Simulation summary

- Cs<sub>4</sub>Au<sub>7</sub>Sn<sub>2</sub> (R-3m, no. 166): r2SCAN with the coupling to phonons linear specific heat coefficient at the r2SCAN level 10.49 mJ/(mol K²)
- Tc<sub>2</sub>RuC (P-6m2, no. 187): r2SCAN with the coupling to phonons linear specific heat coefficient at the r2SCAN level 6.89 mJ/(mol K²)
- RaBaBi (I4/mmm, no. 139): r2SCAN with the coupling to phonons linear specific heat coefficient at the r2SCAN level 3.87 mJ/(mol K²)
- LaRu2Al2B (P4/mmm): r2SCAN with the coupling to phonons linear specific heat coefficient at the r2SCAN level 5.61 mJ/(mol K²)
- Ba2Pt (R-3m): r2SCAN with the coupling to phonons linear specific heat coefficient at the r2SCAN level 3.70 mJ/(mol K²)
- MgTiRhIr (F-43m, no. 216): r2SCAN with the coupling to phonons linear specific heat coefficient at the r2SCAN level 0.64 mJ/(mol K²)
- Ra<sub>7</sub>BaPt (I4mm, no. 107): r2SCAN with the coupling to phonons linear specific heat coefficient at the r2SCAN level 15.83 mJ/(mol K²)
- ScTi2AlC (P4/mbm): r2SCAN with the coupling to phonons linear specific heat coefficient at the r2SCAN level 10.56 mJ/(mol K²)
- YPd2Si2 (I4/mmm): r2SCAN with the coupling to phonons linear specific heat coefficient at the r2SCAN level 6.73 mJ/(mol K²)
- ReZn (P-6m2, no. 187): r2SCAN with the coupling to phonons linear specific heat coefficient at the r2SCAN level 4.30 mJ/(mol K²)
- Sc3BN (I4mm): r2SCAN with the coupling to phonons linear specific heat coefficient at the r2SCAN level 11.58 mJ/(mol K²)
- BaTaO<sub>3</sub> (Pm-3m, no. 221): r2SCAN with the coupling to phonons linear specific heat coefficient at the r2SCAN level 3.32 mJ/(mol K²)
- SrAl<sub>2</sub>Si<sub>2</sub> (I4/mmm, no. 139): r2SCAN with the coupling to phonons linear specific heat coefficient at the r2SCAN level 2.14 mJ/(mol K²)
- Na<sub>2</sub>PtH<sub>2</sub> (I4/mmm, no. 139): r2SCAN with the coupling to phonons linear specific heat coefficient at the r2SCAN level 0.63 mJ/(mol K²)
- PtPb<sub>4</sub> (P4/nbm, no. 125): r2SCAN with the coupling to phonons linear specific heat coefficient at the r2SCAN level 11.69 mJ/(mol K²)
- YNb<sub>7</sub>Zn<sub>2</sub> (P4/mmm, no. 123): r2SCAN with the coupling to phonons linear specific heat coefficient at the r2SCAN level 91.83 mJ/(mol K²)
- Li<sub>6</sub>TlGe (P4/mmm, no. 123): r2SCAN with the coupling to phonons linear specific heat coefficient at the r2SCAN level 10.33 mJ/(mol K²)
- Ti<sub>3</sub>ON<sub>2</sub> (Immm, no. 71): r2SCAN with the coupling to phonons linear specific heat coefficient at the r2SCAN level 12.32 mJ/(mol K²)
- LiPdH (P4/mmm, no. 123): r2SCAN with the coupling to phonons linear specific heat coefficient at the r2SCAN level 1.51 mJ/(mol K²)
- C15 CaAl2 (Fd-3m): r2SCAN with the coupling to phonons linear specific heat coefficient at the r2SCAN level 3.85 mJ/(mol K²)
- TiAl3-type Pd<sub>3</sub>Tl: r2SCAN with the coupling to phonons linear specific heat coefficient at the r2SCAN level 3.65 mJ/(mol K²)
- HfZrCu (P4/nmm): r2SCAN with the coupling to phonons linear specific heat coefficient at the r2SCAN level 4.58 mJ/(mol K²)
- Sc2PbC (P63/mmc): r2SCAN with the coupling to phonons linear specific heat coefficient at the r2SCAN level 7.35 mJ/(mol K²)
- Li<sub>2</sub>AgCd (Fm-3m, no. 225): r2SCAN with the coupling to phonons linear specific heat coefficient at the r2SCAN level 4.66 mJ/(mol K²)
- SrPdSi<sub>3</sub> (I4mm, no. 107): r2SCAN with the coupling to phonons linear specific heat coefficient at the r2SCAN level 5.77 mJ/(mol K²)
- NaThRuH<sub>6</sub> (F-43m, no. 216): r2SCAN with the coupling to phonons linear specific heat coefficient at the r2SCAN level 7.29 mJ/(mol K²)
- thiospinel CuRh<sub>2</sub>S<sub>4</sub>: r2SCAN with the coupling to phonons linear specific heat coefficient at the r2SCAN level 19.78 mJ/(mol K²)